Calculated properties

alpha-alumina in R3̄c, C_Al–C_O pair, charge 0, spin 1/2, about C1 symmetry, nucleus: Al with 5 O at 1.84 to 2.00 Å and 1 C at 2.06 Å, 2.06 Å from the atom with the most spin by HSE06 (remark: the isotropic part lacks core polarization) -> smallest-magnitude principal value of the ²⁷Al hyperfine tensor 49.1 MHz, intermediate-magnitude principal value of the ²⁷Al hyperfine tensor 49.3 MHz, largest-magnitude principal value of the ²⁷Al hyperfine tensor 75.6 MHz
(CH₃)₂NNH₂* → CH₃N(CH₂)NH₂* + H* on Ru(0001) at a DMPD precoverage of 1.3 nm⁻², 1.59 nm² cell, dmpd: 2,4-dimethylpentadienyl by optB88-vdW//rev-vdW-DF2 (remark: the same calculation in rev-vdW-DF2 missed its lab check on clean surfaces' barriers; any barrier to entering the layer is left out) -> transition-state energy referenced to the vapour-phase reactant -0.82 eV
silver in Fm3̄m, Cu on Ag's site at the coherent twin boundary on (111) by PBEsol on rescaled r2SCAN geometries (VASP) (remark: not checked against measurements) -> segregation energy at the site closest to the fault plane (negative = bound) 0.004 eV
the aqueous equilibrium [TiO(OH)4]²⁻ + C6H5NO2 ⇌ [TiO(C6H4NO2)(OH)3]²⁻ + H2O, ligand, in any protonation state: picolinate by r2SCAN-D4/SMD//B3LYP-D4 with no outer waters (remark: not checked against measurements, and ωB97M-V/SMD's mean absolute error on binding constants is 9.3 log units) -> log10 equilibrium constant (25 °C) 8.1
the reaction CH2C(N)NC* → CH2CN* + CN* on Al/Ru-terminated RuAl(110) by RPBE//rev-vdW-DF2 (remark: not checked against measurements) -> reaction energy with each species adsorbed separately -0.01 eV
NbN in P-6m2, Sb migration by the vacancy mechanism, on N's site, paired with a vacancy of N by optB86b-vdW on r2SCAN geometries (remark: the same calculation in r2SCAN missed its lab check; a structure wasn't relaxed in its final electronic state) -> extrinsic diffusion activation energy (fixed vacancy concentration) 3.47 eV
ScAl₇N₈ in Cm, Pdᵢ defect, atomically ordered alloy by DD-RSH-CAM -> minimum Pd–N interatomic distance in charge state +4 1.97 Å, minimum Pd–N interatomic distance in charge state +2 2.14 Å, minimum Pd–N interatomic distance in charge state +1 2.01 Å, minimum Pd–N interatomic distance in charge state 0 1.99 Å, minimum Pd–N interatomic distance in charge state -2 2.14 Å
LaCl3(10-10), reaction La* + 3 Cl* + 3 HI(g) → La vacancy + LaI3(g) + 3 HCl(g) at a top La atom (originally bonded to 8 Cl), 1.96 nm² cell by ωB97M-V//r2SCAN+rVV10 (remark: r2SCAN+rVV10 missed its lab check on which materials etch) -> overall reaction energy, normalised to the number of atoms removed 5.56 eV
gaseous SnH2(NMe2), name: (dimethylamido)dihydridotin by G0W0@ωB97X-D3(BJ)//ωB97X-D3(BJ) (remark: not checked against measurements) -> ionisation energy of occupied level 7, counted from the highest, degenerate levels grouped 11.6 eV, ionisation energy of occupied level 8, counted from the highest, degenerate levels grouped 13.2 eV, ionisation energy of occupied level 9, counted from the highest, degenerate levels grouped 14.0 eV, ionisation energy of occupied level 10, counted from the highest, degenerate levels grouped 14.7 eV, ionisation energy of occupied level 11, counted from the highest, degenerate levels grouped 15.0 eV, ionisation energy of occupied level 12, counted from the highest, degenerate levels grouped 15.2 eV
excess oxygen atom in a-Hf₄₁Si₁₁N₄₈, one supercell, rate-limiting saddle of the lowest-barrier percolating path, Si at 1.69 and 1.73 Å and Hf at 2.34 Å nearby, without ZPE by r2SCAN (remark: not checked against measurements; for H in metallic glasses such barriers are mostly above the measured ones; a learned potential made the glass) -> permeability activation energy E_Φ per atom referenced to ³O₂(g) -2.70 eV, diffusion activation energy E_D 3.46 eV
amorphous In-Ga-Zn oxide (In:Ga:Zn = 2:1:1), In atom (neighbours O at 2.08, 2.10, 2.12 and 2.38 Å; nearest metal Ga at 3.13 Å; 1.92 Å from the defect) with the most spin in its sphere at an O vacancy with one H 2.3 Å away (charge 0; as H on metal; the missing O was bonded to 4 In; the metals nearest to the vacant site are In at 1.9 Å, In at 2.3 Å, In at 2.6 Å, In at 2.8 Å and In at 3.5 Å) by r2SCAN (remark: not checked against measurements; a learned potential made the glass; this method's Ga and In couplings were 30 to 70% too small in two measured radicals; the isotropic part lacks core polarization; this form is never the stable one in HSE06) -> A_iso(¹¹⁵In) 3258 MHz, ¹¹⁵In A-tensor principal value (smallest by absolute value) 3170 MHz, principal hyperfine parameter A_ii of ¹¹⁵In (second largest in magnitude) 3173 MHz, A_max(¹¹⁵In) (hyperfine principal value of largest magnitude) 3431 MHz
non-crystalline Ga-Zn oxide of metal composition Ga:Zn = 1:2, Ga atom (bonded to 3 O; to 4 O without the defect; 2.06 Å from the defect) at an O vacancy (charge 0; the missing O was bonded to 3 Ga and 1 Zn; nearest metals Ga at 1.6 Å, Ga at 1.7 Å, Ga at 2.1 Å, Zn at 2.4 Å and Ga at 3.1 Å) by HSE06 on r2SCAN geometries (remark: such values missed their lab check; a learned potential made the glass) -> C_Q(⁷¹Ga) 45.3 MHz